Simulation summary

Task: estimate the Boltzmann equation in the hybrid HSE06 result for LuCuO3 (space group No. 62).
Answer: coherence fraction κC/κL at 300 K (HSE06, BTE) 4.71 %, HSE06 anisotropy ratio (max/min) of the lattice thermal conductivity at 300 K 2.4, smallest principal value of the lattice thermal conductivity tensor at 300 K (HSE06) 4.02 W/(m K), mean fractional phonon linewidth ⟨Γ/ω⟩ at T = 300 K from HSE06 1.6 % and mean phonon thermal conductivity at 300 K from Boltzmann transport with the HSE06 hybrid functional 6.40 W/(m K)

Q: What does Boltzmann equation in the hybrid HSE06 give for AcZnAsO (space group No. 166)?
A: The coherence fraction κC/κL at 300 K (HSE06, BTE) is 2.00 %, the HSE06 anisotropy ratio (max/min) of the lattice thermal conductivity at 300 K is 2.2, the smallest principal value of the lattice thermal conductivity tensor at 300 K (HSE06) is 3.51 W/(m K), the mean fractional phonon linewidth ⟨Γ/ω⟩ at T = 300 K from HSE06 is 1.6 % and the mean phonon thermal conductivity at 300 K from Boltzmann transport with the HSE06 hybrid functional is 6.32 W/(m K).

Task: estimate the Boltzmann equation in the hybrid HSE06 result for Ba2MgTeO6 (space group Fm-3m).
Answer: coherence fraction κC/κL at 300 K (HSE06, BTE) 3.59 %, max/min LTC anisotropy at 300 K (DFT-HSE06 + BTE) 1.00, smallest eigenvalue of κ_lat (HSE06, phonon BTE, T = 300 K) 6.67 W/(m K), mean ratio of phonon linewidth to phonon frequency at 300 K from the Boltzmann equation with HSE06 force constants 1.78 % and directionally averaged HSE06 κL at 300 K 6.67 W/(m K)

Task: estimate the Boltzmann equation in the hybrid HSE06 result for Al2Ge2O7 (space group No. 15).
Answer: coherence fraction κC/κL at 300 K (HSE06, BTE) 4.38 %, max/min LTC anisotropy at 300 K (DFT-HSE06 + BTE) 1.09, smallest eigenvalue of κ_lat (HSE06, phonon BTE, T = 300 K) 12.42 W/(m K), mean ratio of phonon linewidth to phonon frequency at 300 K from the Boltzmann equation with HSE06 force constants 1.22 % and directionally averaged HSE06 κL at 300 K 13.1 W/(m K)

Q: What does Boltzmann equation in the hybrid HSE06 give for lithium yttrium tetrafluoride (LiYF4) (space group No. 88)?
A: The coherence fraction κC/κL at 300 K (HSE06, BTE) is 10.00 %, the max/min LTC anisotropy at 300 K (DFT-HSE06 + BTE) is 1.29, the smallest eigenvalue of κ_lat (HSE06, phonon BTE, T = 300 K) is 4.81 W/(m K), the mean ratio of phonon linewidth to phonon frequency at 300 K from the Boltzmann equation with HSE06 force constants is 2.20 % and the directionally averaged HSE06 κL at 300 K is 5.3 W/(m K).
Measurements on LiYF4 (I41/a) find a thermal conductivity of 6 W/(m K) (scheelite, 300 K).

Q: What does Boltzmann equation in the hybrid HSE06 give for Ga3Al3O8 (space group No. 8)?
A: The coherence fraction κC/κL at 300 K (HSE06, BTE) is 1.63 %, the max/min LTC anisotropy at 300 K (DFT-HSE06 + BTE) is 3.54, the smallest eigenvalue of κ_lat (HSE06, phonon BTE, T = 300 K) is 8.47 W/(m K), the mean fractional phonon linewidth ⟨Γ/ω⟩ at T = 300 K from HSE06 is 1.1 % and the directionally averaged HSE06 κL at 300 K is 18.11 W/(m K).

Task: estimate the Boltzmann equation in the hybrid HSE06 result for LaSeS (space group No. 14).
Answer: coherence fraction κC/κL at 300 K (HSE06, BTE) 7.65 % and mean ratio of phonon linewidth to phonon frequency at 300 K from the Boltzmann equation with HSE06 force constants 1.97 %

Task: estimate the Boltzmann equation in the hybrid HSE06 result for La2W2O9 (space group No. 2).
Answer: coherence fraction κC/κL at 300 K (HSE06, BTE) 22.75 %, max/min LTC anisotropy at 300 K (DFT-HSE06 + BTE) 1.67, smallest eigenvalue of κ_lat (HSE06, phonon BTE, T = 300 K) 1.50 W/(m K), mean ratio of phonon linewidth to phonon frequency at 300 K from the Boltzmann equation with HSE06 force constants 2.93 % and directionally averaged HSE06 κL at 300 K 2 W/(m K)

Task: estimate the Boltzmann equation in the hybrid HSE06 result for HgBe4I10 (space group No. 82).
Answer: coherence fraction κC/κL at 300 K (HSE06, BTE) 24.00 %, max/min LTC anisotropy at 300 K (DFT-HSE06 + BTE) 1.48, smallest eigenvalue of κ_lat (HSE06, phonon BTE, T = 300 K) 0.16 W/(m K), mean ratio of phonon linewidth to phonon frequency at 300 K from the Boltzmann equation with HSE06 force constants 3.90 % and directionally averaged HSE06 κL at 300 K 0.19 W/(m K)

Task: estimate the Boltzmann equation in the hybrid HSE06 result for SnGe2Si (space group No. 122).
Answer: coherence fraction κC/κL at 300 K (HSE06, BTE) 1.00 %, max/min LTC anisotropy at 300 K (DFT-HSE06 + BTE) 1.16, smallest eigenvalue of κ_lat (HSE06, phonon BTE, T = 300 K) 27.20 W/(m K), mean ratio of phonon linewidth to phonon frequency at 300 K from the Boltzmann equation with HSE06 force constants 0.20 % and directionally averaged HSE06 κL at 300 K 30.0 W/(m K)

Task: estimate the Boltzmann equation in the hybrid HSE06 result for ZnAl2SnN4 (space group No. 82).
Answer: coherence fraction κC/κL at 300 K (HSE06, BTE) 0.15 %, max/min LTC anisotropy at 300 K (DFT-HSE06 + BTE) 1.02, smallest eigenvalue of κ_lat (HSE06, phonon BTE, T = 300 K) 54.82 W/(m K), mean ratio of phonon linewidth to phonon frequency at 300 K from the Boltzmann equation with HSE06 force constants 0.47 %, mean phonon thermal conductivity at 300 K from Boltzmann transport with the HSE06 hybrid functional 55.45 W/(m K) and κl,avg (HSE06, T = 300 K, grain size 20 nm) 5.9 W/(m K)

Task: estimate the Boltzmann equation in the hybrid HSE06 result for KAgV2Te2O12 (space group No. 147).
Answer: coherence fraction κC/κL at 300 K (HSE06, BTE) 24.99 %, max/min LTC anisotropy at 300 K (DFT-HSE06 + BTE) 4.39, smallest eigenvalue of κ_lat (HSE06, phonon BTE, T = 300 K) 0.43 W/(m K), mean fractional phonon linewidth ⟨Γ/ω⟩ at T = 300 K from HSE06 5.1 % and directionally averaged HSE06 κL at 300 K 1.39 W/(m K)

Task: estimate the Boltzmann equation in the hybrid HSE06 result for ScHO (space group Pnma).
Answer: coherence fraction κC/κL at 300 K (HSE06, BTE) 3.76 %, max/min LTC anisotropy at 300 K (DFT-HSE06 + BTE) 1.15, smallest eigenvalue of κ_lat (HSE06, phonon BTE, T = 300 K) 8.57 W/(m K), mean ratio of phonon linewidth to phonon frequency at 300 K from the Boltzmann equation with HSE06 force constants 2.57 % and directionally averaged HSE06 κL at 300 K 9.3 W/(m K)

Q: What does Boltzmann equation in the hybrid HSE06 give for Be2BO2(BO3) (space group No. 46)?
A: The coherence fraction κC/κL at 300 K (HSE06, BTE) is 2.17 %, the max/min LTC anisotropy at 300 K (DFT-HSE06 + BTE) is 3.02, the smallest eigenvalue of κ_lat (HSE06, phonon BTE, T = 300 K) is 10.09 W/(m K), the mean ratio of phonon linewidth to phonon frequency at 300 K from the Boltzmann equation with HSE06 force constants is 1.66 % and the directionally averaged HSE06 κL at 300 K is 20.0 W/(m K).

Q: What does Boltzmann equation in the hybrid HSE06 give for cubic pyrochlore yttrium digermanate?
A: The coherence fraction κC/κL at 300 K (HSE06, BTE) is 9.66 %, the max/min LTC anisotropy at 300 K (DFT-HSE06 + BTE) is 1.00, the smallest eigenvalue of κ_lat (HSE06, phonon BTE, T = 300 K) is 6.33 W/(m K), the mean ratio of phonon linewidth to phonon frequency at 300 K from the Boltzmann equation with HSE06 force constants is 2.48 % and the directionally averaged HSE06 κL at 300 K is 6.3 W/(m K).

Task: estimate the Boltzmann equation in the hybrid HSE06 result for Y3ScO6 (space group No. 148).
Answer: coherence fraction κC/κL at 300 K (HSE06, BTE) 4.13 %, HSE06 anisotropy ratio (max/min) of the lattice thermal conductivity at 300 K 1.1, smallest principal value of the lattice thermal conductivity tensor at 300 K (HSE06) 11.4 W/(m K), mean fractional phonon linewidth ⟨Γ/ω⟩ at T = 300 K from HSE06 1.5 % and mean phonon thermal conductivity at 300 K from Boltzmann transport with the HSE06 hybrid functional 12.20 W/(m K)

Q: What does Boltzmann equation in the hybrid HSE06 give for Mg2Al3CrS8 (space group No. 166)?
A: The coherence fraction κC/κL at 300 K (HSE06, BTE) is 3.43 % and the mean fractional phonon linewidth ⟨Γ/ω⟩ at T = 300 K from HSE06 is 1.0 %.

Task: estimate the Boltzmann equation in the hybrid HSE06 result for MgSnVO3F3 (space group No. 29).
Answer: coherence fraction κC/κL at 300 K (HSE06, BTE) 8.83 % and mean fractional phonon linewidth ⟨Γ/ω⟩ at T = 300 K from HSE06 1.2 %

Task: estimate the Boltzmann equation in the hybrid HSE06 result for GeSi3 (space group No. 166).
Answer: coherence fraction κC/κL at 300 K (HSE06, BTE) 0.00 %, max/min LTC anisotropy at 300 K (DFT-HSE06 + BTE) 1.61, smallest eigenvalue of κ_lat (HSE06, phonon BTE, T = 300 K) 46.95 W/(m K), mean ratio of phonon linewidth to phonon frequency at 300 K from the Boltzmann equation with HSE06 force constants 0.30 % and directionally averaged HSE06 κL at 300 K 66.1 W/(m K)
In experiments on Si0.75Ge0.25 (alloy, amorphous), the thermal conductivity is 0.76 W/(m K) (298 K, cross-plane, sputtered film).

Q: What does Boltzmann equation in the hybrid HSE06 give for Li7NbO6 (space group No. 146)?
A: The coherence fraction κC/κL at 300 K (HSE06, BTE) is 24.31 %, the max/min LTC anisotropy at 300 K (DFT-HSE06 + BTE) is 1.38, the smallest principal value of the lattice thermal conductivity tensor at 300 K (HSE06) is 3.10 W/(m K), the mean ratio of phonon linewidth to phonon frequency at 300 K from the Boltzmann equation with HSE06 force constants is 5.34 % and the mean phonon thermal conductivity at 300 K from Boltzmann transport with the HSE06 hybrid functional is 3.44 W/(m K).

Q: What does Boltzmann equation in the hybrid HSE06 give for beta-Ga2O3 (space group C2/m)?
A: The coherence fraction κC/κL at 300 K (HSE06, BTE) is 2.02 %, the max/min LTC anisotropy at 300 K (DFT-HSE06 + BTE) is 1.65, the smallest principal value of the lattice thermal conductivity tensor at 300 K (HSE06) is 12.6 W/(m K), the mean ratio of phonon linewidth to phonon frequency at 300 K from the Boltzmann equation with HSE06 force constants is 1.42 % and the mean phonon thermal conductivity at 300 K from Boltzmann transport with the HSE06 hybrid functional is 16.35 W/(m K).
When Ga2O3 (C2/m) is measured, the thermal conductivity is 21 W/(m K) (β).

Q: What does Boltzmann equation in the hybrid HSE06 give for GdCuO2 (space group No. 62)?
A: The coherence fraction κC/κL at 300 K (HSE06, BTE) is 2.45 % and the mean ratio of phonon linewidth to phonon frequency at 300 K from the Boltzmann equation with HSE06 force constants is 1.82 %.

Q: What does Boltzmann equation in the hybrid HSE06 give for ZnAlON (space group Pca21)?
A: The coherence fraction κC/κL at 300 K (HSE06, BTE) is 0.79 %, the max/min LTC anisotropy at 300 K (DFT-HSE06 + BTE) is 1.31, the smallest eigenvalue of κ_lat (HSE06, phonon BTE, T = 300 K) is 24.59 W/(m K), the mean ratio of phonon linewidth to phonon frequency at 300 K from the Boltzmann equation with HSE06 force constants is 0.82 %, the mean phonon thermal conductivity at 300 K from Boltzmann transport with the HSE06 hybrid functional is 28.57 W/(m K) and the κl,avg (HSE06, T = 300 K, grain size 20 nm) is 5.2 W/(m K).

Task: estimate the Boltzmann equation in the hybrid HSE06 result for 4H-aluminium nitride.
Answer: coherence fraction κC/κL at 300 K (HSE06, BTE) 0.08 %, max/min LTC anisotropy at 300 K (DFT-HSE06 + BTE) 1.29, smallest eigenvalue of κ_lat (HSE06, phonon BTE, T = 300 K) 200.88 W/(m K), mean ratio of phonon linewidth to phonon frequency at 300 K from the Boltzmann equation with HSE06 force constants 0.19 %, mean phonon thermal conductivity at 300 K from Boltzmann transport with the HSE06 hybrid functional 239.12 W/(m K) and κl,avg (HSE06, T = 300 K, grain size 20 nm) 31.5 W/(m K)
Experiment gives AlN (hexagonal, P63mc) a thermal conductivity of 285 W/(m K).